α-cristobalite SiO2(101) with 4.9 single silanols per nm², reaction O-Hf(C5H5)(NMe2)2* + NH3 → O-Hf(C5H5)(NH2)(NMe2)* + HNMe2 (co-reactant's ligand exchange; following O-H* + HfCp(NMe2)3 → O-Hf(C5H5)(NMe2)2* + HNMe2; the grafted Hf is bonded to one O of the surface), 1.63 nm² cell by HSE06-D3(BJ)//r²SCAN+rVV10 (remark: r2SCAN+rVV10 missed its lab check on barriers; a higher saddle may lie on the way; a lower path may exist) => Ea from the adsorbed state 1.23 eV, TS energy vs. separated reactants 0.51 eV
amorphous In-Ga-Zn oxide (In:Ga:Zn = 2:1:2), O atom (of a hydroxyl; neighbours Zn at 2.09 Å (which has 4 O), In at 2.19 Å (6 O), In at 2.20 Å (6 O); H at 0.998 Å; 1.0 Å from the defect) at interstitial H (charge +1; as a hydroxyl; nearest metals In at 2.6 Å, Zn at 2.7 Å, In at 2.7 Å, In at 2.7 Å and In at 2.8 Å) by r²SCAN with a full core hole (remark: such values missed their lab check; a learned potential made the glass) => O K-edge absorption onset shift relative to the same atom without the defect 2.21 eV, defect-induced shift of the same atom's O K-edge absorption centroid 1.25 eV